First-principles data

Task: estimate the hybrid DFT (HSE06) result for cubic F6NaRb2Tl in Fm-3m, #225.
Answer: calculated E_gap 5.7 eV

Q: What does DFT (r2SCAN) give for Sn2WO5 in P212121 (no spin)?
A: The calculated E_gap is 1.8 eV.